transition-state theory on HSE06-D3(BJ)//r²SCAN+rVV10 predicts that the reaction O-AlCl2* + H2 → O-AlHCl* + HCl (co-reactant's ligand exchange; following O-H* + AlCl3 → O-AlCl2* + HCl; the grafted Al is bonded to one O and one OH of the surface) on (101) face of α-cristobalite (SiO2) bearing 4.9 single silanols (≡Si–OH) per square nanometre (periodic cell with a 1.63 nm² cross section) (remark: r2SCAN+rVV10 missed its lab check on barriers) has a log10 of the reaction rate per free site (s⁻¹) from the gas phase at 1 Torr and 100 °C of -20.9, a log10 of the reaction rate per free site (s⁻¹) from the gas phase at 1 Torr and 200 °C of -15.8, a log10 of the reaction rate per free site (s⁻¹) from the gas phase at 1 Torr and 300 °C of -12.4 and a log10 of the reaction rate per free site (s⁻¹) from the gas phase at 1 Torr and 400 °C of -10.1.